Computed values

At the DFT-r2SCAN level, Ti₂CrAu (P4/mmm, No. 123) shows a bulk modulus of 138 GPa.
At the r2SCAN+rVV10 level, C₂₈H₃₀MnN₄O₈ (P1̄, No. 2) shows a magnetisation of 0.090 T.
According to DFT-r2SCAN, Nb₂V₃Ga (R3̄m, No. 166) has a field gradient Vzz (Nb) of -2.17 ×10²¹ V/m², a field gradient's asymmetry (Nb) of 0.00, a quadrupole coupling size (Nb) of 16.8 MHz, a highest NQR line (Nb) of 2.80 MHz, a field gradient Vzz (V) of 3.16 ×10²¹ V/m² and a field gradient's asymmetry (V) of 0.12.
At the DFT-r2SCAN level, K₂Dy₄Cu₄Se₉ (C2/m, No. 12) shows a nearest neighbours (Cu–Se) of 2.44 Å, a nearest neighbours (Dy–Se) of 2.79 Å and a nearest neighbours (K–Se) of 3.27 Å.
According to DFT-r2SCAN, Sr₆RuIr₂O₁₂ (C2/m, No. 12) has a field gradient Vzz (Ru) of -3.41 ×10²¹ V/m², a field gradient's asymmetry (Ru) of 0.00, a quadrupole coupling size (Ru) of 37.9 MHz and a highest NQR line (Ru) of 11.4 MHz.
At the DFT-r2SCAN level, EuEr₂S₄ (Pnma, No. 62) shows a field gradient Vzz (Eu) of -1.60 ×10²¹ V/m², a field gradient's asymmetry (Eu) of 0.36, a quadrupole coupling size (Eu) of 34.9 MHz and a highest NQR line (Eu) of 10.2 MHz.
According to DFT-r2SCAN, LaNi₂Ga (Pmma, No. 51) has a volume of 18 Å³ per atom.
At the r2SCAN+rVV10 level, BaCaAuTe₃ (Cmcm, No. 63) shows a plasma frequency of 2.04 eV, a rms Fermi velocity of 3.13 ×10⁵ m/s, a resistivity times mean free path of 38.2 ×10⁻¹⁶ Ω m², a lowest plasma frequency of 1.55 eV, a highest plasma frequency of 2.50 eV and a resistivity times mean free path along best axis of 26.3 ×10⁻¹⁶ Ω m².